Simulation summary

[HSE] C5H10N2NiO8 (P-1, no. 2), at 4 GPa: calculated energy band gap = 4.2 eV
[HISS] CoHf2Sn2Zr4 (Amm2, no. 38): calculated energy band gap = 0.0 eV
[RS-DDH] C11H8BrN3O (P-1), at 4 GPa: calculated energy band gap = 3.8 eV
[HSE] BiFSrZn (P4/nmm, no. 129): calculated energy band gap = 0.5 eV